DFT results

Si4GeC3 [Cmm2, orthorhombic], bismuth atom occupying a germanium lattice site, -3% biaxial strain in the (110) plane (indexed on the ordered cell), 1 in 4 | GGA-PBE (remark: doubtful) | D(E) averaged from about 0.4 eV below to about 0.4 eV above EF: 0.132 states/eV per atom
Ti3Pd5 [P4/mmm], In substituting for Pd (next to 5 Pd and 5 Ti), 1 in 20 | r²SCAN | D(E) averaged from about 0.4 eV below to about 0.4 eV above EF: 0.695 states/eV per atom
Hf2Ti2AlN3 [P6_3/mmc, hexagonal], arsenic atom occupying a nitrogen lattice site (next to 6 Hf), doped with 16.7% arsenic | r²SCAN | D(E) averaged from about 0.4 eV below to about 0.4 eV above EF: 0.343 states/eV per atom
Fe2Co3 [I4/mmm, tetragonal], zinc atom occupying an iron lattice site, doped with 25% zinc | r2SCAN+rVV10 | D(E) averaged from about 0.4 eV below to about 0.4 eV above EF: 0.574 states/eV per atom | spin polarization near EF: -51.38 % | net spin magnetic moment per cell: 19.08 μB | maximum site-projected spin moment: 2.957 μB
CoCu [R-3m, rhombohedral] | SCAN | D(E) averaged from about 0.4 eV below to about 0.4 eV above EF: 0.543 states/eV per atom | spin polarization near EF: -50.12 % | maximum site-projected spin moment: 1.839 μB
SbAs7 [Pm, monoclinic], neutral arsenic monovacancy (site 4 of 7), 64 atoms/cell | r2SCAN+D3(BJ) (remark: doubtful) | D(E) averaged from about 0.4 eV below to about 0.4 eV above EF: 0.163 states/eV per atom
hexagonal close-packed zirconium(11-20) surface, thickness t = 9.6 Å | r²SCAN | D(E) averaged from about 0.4 eV below to about 0.4 eV above EF: 1.167 states/eV per atom
Mn2CoNiP2 [P2_1/m, monoclinic], iron atom occupying a manganese lattice site (site 1 of 2), doped with 12.5% iron | r²SCAN | D(E) averaged from about 0.4 eV below to about 0.4 eV above EF: 0.473 states/eV per atom | spin polarization near EF: -28.50 % | net spin magnetic moment per cell: 21.76 μB | maximum site-projected spin moment: 2.909 μB
ordered Sn0.25Ge0.375Si0.375 [P3m1, trigonal], aluminum atom occupying a silicon lattice site (site 3 of 3), doped with 8.33% aluminum | GGA-PBE | D(E) averaged from about 0.4 eV below to about 0.4 eV above EF: 0.102 states/eV per atom
BiRuO3 [R3c] | GGA-PBEsol (remark: doubtful) | D(E) averaged from about 0.4 eV below to about 0.4 eV above EF: 0.578 states/eV per atom
C54 TiSi2 [Fddd], Sn substituting for Si, under +2.4% of biaxial strain in the (001) plane, 1 in 24 | r²SCAN | D(E) averaged from about 0.4 eV below to about 0.4 eV above EF: 0.346 states/eV per atom
HfNb5N6 [P-6m2, hexagonal], carbon atom occupying a nitrogen lattice site (site 2 of 3), doped with 5.56% carbon | GGA-PBEsol | D(E) averaged from about 0.4 eV below to about 0.4 eV above EF: 0.246 states/eV per atom
Hf3Zr3Al2N2 [Amm2], Ga substituting for Al (site 1 of 2), 16.7% Ga | GGA-PBEsol | D(E) averaged from about 0.4 eV below to about 0.4 eV above EF: 0.539 states/eV per atom
Cs2KAgF6 [Fm-3m, cubic], barium atom occupying a potassium lattice site, 1/4 substitution | GGA-PBEsol (remark: doubtful: the average over energy may be far from the value at the Fermi level itself, and can even change the other way) | D(E) averaged from about 0.4 eV below to about 0.4 eV above EF: 0.518 states/eV per atom
Ca2TiRuO6 [P4/mmm, tetragonal] | DFT-LDA | D(E) averaged from about 0.4 eV below to about 0.4 eV above EF: 0.322 states/eV per atom | GH: 94.81 GPa | Young's modulus (Voigt–Reuss–Hill average): 248.0 GPa | single-crystal elastic constant C11: 326.5 GPa | single-crystal elastic constant C12: 185.3 GPa | single-crystal elastic constant C13: 118.2 GPa
MoSeTe [Pm], Sb substituting for Mo (next to 2 Mo, 2 Se and 4 Te), 25% Sb | PBE+D3(BJ) | D(E) averaged from about 0.4 eV below to about 0.4 eV above EF: 0.471 states/eV per atom
HfWN2 [P-6m2, hexagonal], oxygen atom occupying a nitrogen lattice site, doped with 25% oxygen | GGA-PBE | D(E) averaged from about 0.4 eV below to about 0.4 eV above EF: 0.401 states/eV per atom
kagome iron germanide, neutral germanium self-interstitial, 36 atoms/cell | r²SCAN | D(E) averaged from about 0.4 eV below to about 0.4 eV above EF: 0.500 states/eV per atom | spin polarization near EF: -11.83 % | maximum site-projected spin moment: 2.390 μB
PtMoO4 [Cmmm] | GGA-PBEsol | D(E) averaged from about 0.4 eV below to about 0.4 eV above EF: 0.385 states/eV per atom
Ta5NbC6 [Pmmm, orthorhombic] | GGA-PBEsol (remark: doubtful) | D(E) averaged from about 0.4 eV below to about 0.4 eV above EF: 0.312 states/eV per atom
YCd4SbS4 [P4/mmm, tetragonal] | GGA-PBEsol | D(E) averaged from about 0.4 eV below to about 0.4 eV above EF: 0.204 states/eV per atom
Ti3Se4 [P6_3/m, hexagonal], neutral titanium monovacancy, 28 atoms/cell | GFN1-xTB (tight binding) (remark: doubtful: it relaxed to a cell whose proportions differ from the given one's by over 8%) | D(E) averaged from about 0.4 eV below to about 0.4 eV above EF: 2.012 states/eV per atom
CaGa2Sb2 [R-3m], neutral Ga vacancy, 35-atom cell | revPBE | D(E) averaged from about 0.4 eV below to about 0.4 eV above EF: 0.240 states/eV per atom
W3Mo2C2P3 [P3m1] | PBEsol+SOC | D(E) averaged from about 0.4 eV below to about 0.4 eV above EF: 0.384 states/eV per atom